DFT results

With DFT-PBEsol, we obtain for GaB2NP2 (P3m1) an incompressibility of 167 GPa.
With HISS, we obtain for Zr3AlC (Pm-3m) an incompressibility of 153 GPa.
Calculations on La2PdCu (P4/mmm) with MACE-MPA-0 (machine-learned potential) yield an incompressibility of 53 GPa.
With DFT-PBEsol, we obtain for Zr2W3Al (R-3m) an incompressibility of 192 GPa.
Calculations on ScIr2AuB2 (Cmmm) with DFT-PBEsol yield an incompressibility of 220 GPa.
Calculations on Ti2MoAlC2 (P3m1) with DFT-PBEsol yield an incompressibility of 189 GPa.
Calculations on MnAlSn (I4mm) with HISS yield an incompressibility of 148 GPa.
With SevenNet-0 (machine-learned potential), we obtain for TiCu2Zn (F-43m) an incompressibility of 147 GPa.
Calculations on AgInSiS4 (I-4) with DFT-PBEsol yield an incompressibility of 36 GPa.
Calculations on Au3Rh (Pm-3m) with PET-OMat-S (machine-learned potential) yield an incompressibility of 153 GPa.
Calculations on BSiGeP (Cc) with MACE-MPA-0 (machine-learned potential) yield an incompressibility of 113 GPa.
With PET-OMat-S (machine-learned potential), we obtain for Sr3CaN4H2 (P1) an incompressibility of 43 GPa.
Calculations on Pd4Ni (Immm) with DFT-PBEsol yield an incompressibility of 204 GPa.
Calculations on Pb3CdS4 (R-3m) with PET-MAD-S 1.6 (machine-learned potential) yield an incompressibility of 61 GPa.
Calculations on Ag2Al2SeS3 (C2) with DFT-PBEsol yield an incompressibility of 70 GPa.
Calculations on Ga5Sb3Se3 (Pmm2) with PET-OMAD-S (machine-learned potential) yield an incompressibility of 32 GPa.
Calculations on SrCaFe4Ge4 (Cmmm) with PET-OMat-S (machine-learned potential) yield an incompressibility of 64 GPa.
Calculations on TaRu3Ga2 (P4/mmm) with DFT-PBEsol yield an incompressibility of 243 GPa.
Calculations on TiTaZn2 (P4/mmm) with MACE-MPA-0 (machine-learned potential) yield an incompressibility of 143 GPa.
Calculations on chalcopyrite CuBS2 with PET-OMAD-S (machine-learned potential) yield an incompressibility of 122 GPa.
Experimentally, TiAl (γ, P4/mmm) has a bulk modulus of 111 GPa. With DFT-r2SCAN, we obtain for TiAl (P63/mmc) an incompressibility of 113 GPa.
With PET-OMat-S (machine-learned potential), we obtain for Sc6Ag4AlIn (I4/mmm) an incompressibility of 76 GPa.
With DFT-PBEsol, we obtain for RbPbSbBr6 (P312) an incompressibility of 10 GPa.
Calculations on TiVCSi (P-3m1) with DFT-PBEsol yield an incompressibility of 197 GPa.
Calculations on IrCu (R-3m) with MACE-MPA-0 (machine-learned potential) yield an incompressibility of 248 GPa.
Calculations on CdSb2 (Pna21) with DFT (LDA) yield an incompressibility of 42 GPa.
Calculations on TaCo2Al (P4/mmm) with DFT-r2SCAN yield an incompressibility of 218 GPa.
Calculations on VWTaRu (F-43m) with PET-OMAD-S (machine-learned potential) yield an incompressibility of 245 GPa.
With DFT-PBEsol, we obtain for SrHSI (P63mc) an incompressibility of 21 GPa.
Calculations on ZrPdCu4 (F-43m) with PET-OMat-S (machine-learned potential) yield an incompressibility of 139 GPa.
With PET-MAD-S 1.6 (machine-learned potential), we obtain for Cs3RbAu4 (Pm-3m) an incompressibility of 11 GPa.
With PET-OMAD-S (machine-learned potential), we obtain for LuScBiTe (P1) an incompressibility of 56 GPa.